Simulation summary

FeGeSbO6 (P-31c)
functional: r²SCAN+U
incompressibility: 197 GPa

CuB4O7 (Cmcm)
functional: r²SCAN+U
ρ_calc: 4.07 g/cm3
energy above the lowest-energy combination of other phases: 22 meV per atom

ordered AgAlTe0.5Se1.5(001) surface (C2)
functional: r²SCAN+rVV10
γ_surf: 0.47 J/m2

Th2Pt2Au(201) surface (P4/mbm)
functional: BEEF-vdW, on RPBE's structures
energy of adsorption E_ad of hydrogen at the BEEF-vdW level: -0.36 eV
E_ads of CO (BEEF-vdW): -0.97 eV
BEEF-vdW adsorption energy of H relative to that of CO: 0.61 eV

wurtz-stannite Ag2CdSiS4, Ag-site Ti
functional: the study of a defect (r²SCAN, against HSE06's band edges)
defect formation energy at mid-gap under the most favorable growth conditions: 2.12 eV

ZrFe6Ga6 (Immm)
functional: r2SCAN
incompressibility: 135 GPa

Hg3BeS4(001) surface (I-42m)
functional: RPBE
remark: relaxed again to a volume 8% larger than its try's
RPBE adsorption energy of H: 0.53 eV

Ga2SbAs (I-42d)
functional: HSE06+D3
theoretical band gap E_g: 1.28 eV
experiment: GaAs0.5Sb0.5 (alloy, F-43m): band gap = 0.81 eV